Calculated properties

PBEsol run on (110) Mo1 W6 surface in C2/m, monoclinic, 4.3 Å film finished: density of states within about 0.2 eV of the Fermi energy = 0.963 states/eV per atom
PBE run on (110) β′-CuZn surface, 8.2 Å film finished: density of states within about 0.2 eV of the Fermi energy = 0.342 states/eV per atom
PBE run on (112̄0) C1 N1 V1 W1 surface in R3m, rhombohedral, 4.5 Å film finished: density of states within about 0.2 eV of the Fermi energy = 0.553 states/eV per atom
PBE run on ZrTiSi2 in P21/m, (010) surface, 7.4 Å film finished: density of states within about 0.2 eV of the Fermi energy = 0.590 states/eV per atom
WC run on L12 TiZn3 in Pm-3m, (111) surface, 6.7 Å film finished: density of states within about 0.2 eV of the Fermi energy = 0.901 states/eV per atom
PBE run on Pd1 Rh1, (110) film, about 8 Å thick ({100} on the underlying cubic axes), with Fe for the outermost Pd finished: density of states within about 0.2 eV of the Fermi energy = 1.349 states/eV per atom, DOS spin polarization near EF = 14.02 %, largest on-site spin moment = 3.181 Bohr magnetons
PBEsol run on Fe2Co2PtNi in Amm2, (010) surface, 5.5 Å film finished: density of states within about 0.2 eV of the Fermi energy = 1.159 states/eV per atom, DOS spin polarization near EF = -65.50 %, largest on-site spin moment = 2.977 Bohr magnetons
WC run on Ag, (111) film, about 7 Å thick, with Co for the outermost Ag finished: density of states within about 0.2 eV of the Fermi energy = 2.046 states/eV per atom, DOS spin polarization near EF = -82.68 %, largest on-site spin moment = 1.976 Bohr magnetons
LDA run on Fe3Ni2, (001) film, about 13 Å thick ({100} on the underlying tetragonal axes), with Pd for the outermost Ni finished: density of states within about 0.2 eV of the Fermi energy = 1.050 states/eV per atom, DOS spin polarization near EF = -27.61 %, largest on-site spin moment = 2.657 Bohr magnetons
vdW-DF2 run on (112̄0) C1 N1 Ti1 V1 surface in R3m, rhombohedral, 7.3 Å film finished: density of states within about 0.2 eV of the Fermi energy = 0.565 states/eV per atom
revPBE run on AlTaCSi in R3m, (11-20) surface, 4.6 Å film finished: density of states within about 0.2 eV of the Fermi energy = 0.356 states/eV per atom
PBE run on (100) La1 Ni1 Si1 surface in I4₁md, tetragonal, 10.5 Å film finished: density of states within about 0.2 eV of the Fermi energy = 0.782 states/eV per atom
PBEsol run on TiVGeSi3 in C2, (100) surface, 4.1 Å film finished: density of states within about 0.2 eV of the Fermi energy = 0.528 states/eV per atom
PBEsol run on (110) L21 FeCo₂Ge surface, 8.0 Å film (remark: doubtful) finished: density of states within about 0.2 eV of the Fermi energy = 0.588 states/eV per atom
r2SCAN run on (112̄0) Ni1 Sb2 Sn1 surface in R3m, rhombohedral, 6.3 Å film finished: density of states within about 0.2 eV of the Fermi energy = 0.692 states/eV per atom
PBEsol run on Fe1 Pd1 Si2 Zr1 in I4̄m2, tetragonal finished: density of states within about 0.2 eV of the Fermi energy = 0.552 states/eV per atom